First-principles data

crystal	case	functional	remark	log10 of the ZPE-corrected reverse rate constant in s⁻¹ at 125 °C	log10 of the ZPE-corrected reverse rate constant in s⁻¹ at 400 °C
near-interface As dangling bond back-bonded to one Al, one Ga and one In in Al₂O₃/As-terminated In₀.₅Ga₀.₅As(001)	1.1 Å into the In0.5Ga0.5As from interface 1, the upper As-terminated (001) face of In0.5Ga0.5As against Al2O3, total charge +1, reaction: As-H → bare As + H in a nearby bond	HSE06 + transition-state theory with a kT/h prefactor	one path at one site in one model; the bonds that change differ from those named; may include a change elsewhere in the stack; not checked against measurements	5.4	8.7